Calculated properties

Compound; Space group; Functional; Elastic shear modulus [GPa]; Young's modulus [GPa]
Sr7Cu8RhO16; I4/mmm, #139; r2SCAN+U; 72; 181
RbGeIO6; P312; DFT-r2SCAN; 31; 80
NaSr3Be3(BO3)3F4; R3m, #160; DFT-r2SCAN; 32; 85
La17MnSn6O36; P1, #1; DFT-r2SCAN; 34; 91